Computed values

Calculations on W(NtBu)2(NMe2)2 adsorbed on α-cristobalite SiO2(101) with 2.4 OSiMe3 and 2.4 OH per nm² (coverage 0.61 per nm², intact) with HSE06-D3//r²SCAN+rVV10 (remark: not checked against measurements; one of several forms of this termination) yield an adsorption energy, defined as E(adsorbate/surface) − E(surface) − E(free adsorbate) of -0.92 eV.